First-principles data

Calculations on tetragonal K$_2$Ca$_2$BiAs (space group P4mm, #99) (-0.75% (001) biaxial strain) with r2SCAN+D3(BJ)-ATM yield a mean electronic relative permittivity of 5.705 and a long-wavelength refractive index (mean over directions) of 2.388. Calculations on trigonal CaAu$_2$AgZn$_2$ (space group P$\bar{3}$m1, #164) with DFT-PBEsol yield an elastic constant C33 of 67.95 GPa, an elastic constant C44 of 28.75 GPa, a Poisson's ratio (Hill average) of 0.329, a longitudinal speed of sound in a polycrystal of 3.370 km/s, a transverse speed of sound in a polycrystal of 1.700 km/s and an elastic Debye temperature of 214.7 K. Calculations on orthorhombic ordered W$_{1.5}$Mo$_{0.5}$Ru (space group Cmmm, #65) with PET-OMat-S (machine-learned potential) yield a volume of 15.4 Å³ per atom. With DFT-r2SCAN, we obtain for Pt2CuAl (space group P4/mmm) a density of states within about 0.2 eV of the Fermi level of 0.183 states/eV per atom, a mean Fermi velocity of 6.297 10⁵ m/s, a shear modulus (Hill average) of 91.87 GPa, a Young's modulus (Hill average) of 241.9 GPa, an elastic constant C11 of 330.8 GPa and an elastic constant C12 of 152.1 GPa.